Simulation summary

Cu(110) clean surface, reaction SiH2Cl2 → SiH2Cl* + Cl* (dissociative adsorption), lateral cell area of 1.08 nm²
functional: r²SCAN+rVV10
q_Bader of the reacting Cu atom at the TS: 0.15 e
q_Bader of the reacting Si atom at the TS: 1.80 e
q_Bader of the reacting Cl atom at the TS: -0.63 e